First-principles data

| compound | method | remark | result |
|---|---|---|---|
| Ca diffusion within the Σ5 symmetric tilt grain boundary with (310) boundary plane and [001] tilt axis in fcc Rh | DFT-PBEsol | the same calculation in r2SCAN missed its lab check | activation enthalpy of diffusion in the [001] direction, including any defect formation enthalpy 3.02 eV; activation enthalpy of diffusion in the [1-30] direction, including any defect formation enthalpy 3.39 eV; change in diffusion activation energy from bulk to boundary (direction of lowest activation energy) -0.49 eV; ΔQ + E_seg for the direction of lowest activation energy, with ΔQ = Q_gb − Q_bulk -2.29 eV |
| C transport along the Σ9 (114) symmetric [1-10]-tilt grain boundary in face-centered cubic Cu | DFT-PBEsol | the same calculation in r2SCAN missed its lab check | activation enthalpy of diffusion in the [1-10] direction, including any defect formation enthalpy 0.82 eV; activation enthalpy of diffusion in the [22-1] direction, including any defect formation enthalpy 1.48 eV; change in diffusion activation energy from bulk to boundary (direction of lowest activation energy) -0.38 eV; ΔQ + E_seg for the direction of lowest activation energy, with ΔQ = Q_gb − Q_bulk -0.95 eV |